Calculated properties

| formula | case | method | remark | result |
|---|---|---|---|---|
| rutile TiO2 | (001) film, in-plane strain 25% of that for full clamping to SnO2, space group I212121 | HSE06 on r²SCAN+rVV10 geometries | not checked against measurements; its symmetry isn't settled | calculated VBM–CBM gap 3.42 eV |
| t-phase ZrO2 (space group P42/nmc) with 6.25 cation% Ti | epitaxially strained to the (111) plane of the polar phase at -3% biaxial strain, in its own lowest-energy orientation, single Zr30Ti2O64 SQS | HSE06 on r²SCAN+rVV10 geometries | not checked against measurements; the tetragonal cell is distorted, and is tetragonal only on average | calculated VBM–CBM gap (counting any defect levels) 5.07 eV |